Calculated properties

## gaseous LaCl3(py), py: pyridine
PBE0-D3(BJ) results
shortest centre–ligand La–Cl bond length: 2.599 Å
longest La–Cl coordination distance at the La center: 2.616 Å
La-N bond distance, center to ligand: 2.583 Å
IAO partial charge of the central La atom: 1.13 e
QTAIM atomic charge q(La) at the central atom: 2.11 e

## gas-phase reaction GeMe3(NHMe) → GeMe3 + NHMe
PBE0-D3(BJ) results
Ge-N bond length to the leaving ligand in the reactant: 1.847 Å
overall Wiberg-Mayer bond order between the leaving ligand and the rest of the complex: 0.86
inverse compliance constant of the breaking bond: 307 N/m
Q_Bader(L), L = leaving ligand, reactant geometry: -0.56 e
bond snapping energy (electronic, unrelaxed fragments): 344 kJ mol⁻¹

## the gas-phase ion-pair formation e⁻ + MoO2Br → MoOBr⁺ + O⁻ + e⁻
PBE0-D3(BJ)//ωB97X-D3(BJ) results
remark: not checked against measurements
thermochemical onset at 0 K: 12.86 eV

## hydrogenated amorphous silicon carbide (SiC:H) with 42% H (modelled as Si40C44H60), reaction Si-Si + HF → Si-F + H-Si of one molecule with one Si-Si bond, at one 2.21 Å bond picked as typical, with the attacked Si bonded to 1 H, 2 C and 1 Si, and the leaving Si to 3 C and 1 Si at angles of 88°, 100° and 115° to the bond
r2SCAN on r2SCAN+rVV10 geometries results
remark: not checked against measurements; the glass is a bond-switching model
initial-state energy (molecule next to the bond) referenced to the free gas and the bare glass: -0.27 eV

## initially bare Pt(110), after adsorbing 13.8 Cl per nm², 0.87 nm² cell
r2SCAN+rVV10 results
remark: a rebuilt layer, which a real surface needn't reach; its electronic state is in doubt; r2SCAN+rVV10's magnetism here may be an artefact; this method missed its lab check on level shifts
E_vac − E_F: 7.41 eV
modification-induced work function change, ΔΦ: 2.07 eV

## surface reaction CHCHC_ads → CHC_ads + CH_ads over Rh(111)
rev-vdW-DF2 results
d_TS(C–C) of the breaking bond: 2.00 Å
magnitude of the TS imaginary frequency with the slab atoms held fixed: 486 cm-1
net adsorbate charge at the transition state from Bader analysis: -0.58 e
zero-point energy contribution to the forward activation barrier: -0.11 eV

## a-InGaZnO4 at a low density of 4.75 g/cm³, O atom (bonded to 3 Ga; 3.96 Å from the defect) at interstitial H (charge -1; as a hydroxyl; nearest metals Zn at 2.5 Å, In at 2.8 Å, Ga at 2.9 Å, In at 2.9 Å and Ga at 3.5 Å)
LAK on r2SCAN geometries results
remark: such values missed their lab check; a learned potential made the glass; it may ionize in a larger cell; metals trap two of the electrons, and in HSE06 such forms are almost never as stable as charge +1; includes a lasting rearrangement of the glass
nuclear quadrupole coupling constant C_Q of ¹⁷O: 4.53 MHz

## gaseous AlMe(NHMe), name: methyl(methylamido)aluminium
ωB97M-V without VV10//ωB97X-D3(BJ) results
remark: not checked against measurements
mean electronic polarisability at zero frequency: 11.3 Å³